First-principles data

CsBrF2 (Pnnm), +0.5% biaxial strain parallel to (010) by PBEsol -> energy relative to the unstrained structure 0.065 meV per atom, average in-plane stress (tensile positive) 0.077 GPa
HfSSe (P3m1), -1.6% biaxial strain parallel to (0001) by r2SCAN+D3(BJ) -> energy relative to the unstrained structure 6.390 meV per atom, average in-plane stress (tensile positive) -2.764 GPa
SrMgAgSn2 (I-4m2), uniaxial [001] strain of -3% by HSE06 (remark: doubtful) -> energy relative to the unstrained structure 6.727 meV per atom
Pt5GaP (P4/mmm), -4.5% uniaxial strain along [110], other dimensions held by SevenNet-l3i5 (machine-learned potential) -> energy relative to the unstrained structure 35.26 meV per atom, applied uniaxial stress (σ > 0 for tension) -17.76 GPa
Mg2Zn3Te5 (I-4m2), +1.5% strain along [110], no Poisson relaxation by MACE-MPA-0 (machine-learned potential) -> energy relative to the unstrained structure 1.165 meV per atom, applied uniaxial stress (σ > 0 for tension) 0.778 GPa
Lu2Al2GaN5 (R-3m), -2.4% uniaxial strain along [1-100] by PET-OMAD-S (machine-learned potential) -> energy relative to the unstrained structure 7.898 meV per atom, applied uniaxial stress (σ > 0 for tension) -10.18 GPa
GeBi4Te7 (P-3m1), -2% biaxial strain parallel to (0001) by r2SCAN+rVV10 -> energy relative to the unstrained structure 6.322 meV per atom, average in-plane stress (tensile positive) -1.543 GPa
normal spinel magnesium aluminum oxide, (111) in-plane biaxial strain of -2.4%, no out-of-plane cell relaxation by PET-MAD-S 1.6+D3(BJ) (machine-learned potential) -> energy relative to the unstrained structure 17.56 meV per atom, average in-plane stress (tensile positive) -13.17 GPa
Rh (P63/mmc), -2% biaxial strain in the (0001) plane by GFN1-xTB (tight binding) -> energy relative to the unstrained structure 10.79 meV per atom, average in-plane stress (tensile positive) -7.176 GPa
rhombohedral lanthanum orthoferrite, (0001) in-plane biaxial strain of +2.4%, no out-of-plane cell relaxation by MACE-MPA-0 (machine-learned potential) -> energy relative to the unstrained structure 18.44 meV per atom, average in-plane stress (tensile positive) 9.346 GPa
Ca2Co3Au (R-3m), -2% biaxial strain parallel to (10-10) by CHGNet 0.3.0 (machine-learned potential) -> energy relative to the unstrained structure 5.258 meV per atom, average in-plane stress (tensile positive) -2.453 GPa
Al3As2Sb (P3m1), (0001) in-plane biaxial strain of +2%, no out-of-plane cell relaxation by r2SCAN -> energy relative to the unstrained structure 9.867 meV per atom, average in-plane stress (tensile positive) 3.046 GPa